Crystal; System; Functional; Remark; Result
a-SiO₂ with 4.1 OH/nm²; "etch step (*O)2SiF2 + H2O(g) → (*O)SiF2(OH) + *OH (H2O breaking the Si-O back bond; once the site has reacted with 1 HF), Si site with initial d(Si–F) = 1.57, 1.57 Å and d(Si–O) = 1.61, 1.61 Å, 1.45 nm² supercell"; transition-state theory on rev-vdW-DF2//r²SCAN+rVV10; "r2SCAN+rVV10 missed its lab check on barriers; a higher saddle may lie on the way; one patch of a glass that a learned potential made; one site of one small amorphous model; the surface is metastable, as it has a lower form"; "log10 r (r in s⁻¹ per free site) from the gas phase at 1 Torr, 250 °C -5.6; log10 r (r in s⁻¹ per free site) from the gas phase at 1 Torr, 600 °C -2.5; log10 of the rate coefficient in s⁻¹ for crossing the activation barrier from the adsorbed state, 25 °C -11.8; log10 of the rate coefficient in s⁻¹ for crossing the activation barrier from the adsorbed state, 250 °C -1.4; log10 of the rate coefficient in s⁻¹ for crossing the activation barrier from the adsorbed state, 600 °C 4.2"
the reaction CCHCC(C)O* → CCHC* + CCO* on Ir(211); -; harmonic transition-state theory on r²SCAN+rVV10//rev-vdW-DF2; the same calculation in rev-vdW-DF2 missed its lab check on barriers; "log10 of the rate constant of the forward reaction in s⁻¹ at 200 °C 3.6; log10 of the rate constant of the forward reaction in s⁻¹ at 300 °C 5.4; log10 of the rate constant of the forward reaction in s⁻¹ at 400 °C 6.6; log₁₀(k_−1/s⁻¹), reverse step, per site with θ = 1 for each reacting adsorbate, T = 300 °C 0.8"